Computed values

When SnPSe3 (No. 14) is calculated with MACE-MPA-0 (machine-learned potential), the formation energy is -0.3 eV/atom.

We ran DFT-LDA on ordered Ba0.5Sr0.5HfO3 (No. 38) and found that its formation energy is -3.8 eV/atom.

When Mg4HfZrO8 (C2/m) is calculated with GGA-PBEsol, the formation energy is -3.1 eV/atom.

We ran SevenNet-l3i5 (machine-learned potential) on the niobium vanadium nitride NbVN2 (No. 123) and found that its formation energy is -0.9 eV/atom.

When ordered W0.5Mo0.5Se0.25Te1.75 (No. 6) is calculated with rev-vdW-DF2, the formation energy is -0.2 eV/atom.

When Bi2Te3 (R-3m) is measured, the formation enthalpy is -77.4 kJ/mol (298 K). We ran r2SCAN meta-GGA on the bismuth telluride Bi2Te3 (No. 166) (remark: doubtful: it includes the strain energy of another functional's geometry) and found that its formation energy is -0.3 eV/atom.

Measurements on SbO2 (phase not stated) find a formation enthalpy of -447.99 kJ/mol, or -1.5477 eV/atom (298 K). When SbO2 (No. 225) is calculated with PBE+D3, the formation energy is -1.1 eV/atom.

When the niobium molybdenum sulfide NbMoS4 (No. 164) is calculated with r²SCAN+rVV10 (remark: doubtful: it includes the strain energy of another functional's geometry), the formation energy is -1.1 eV/atom.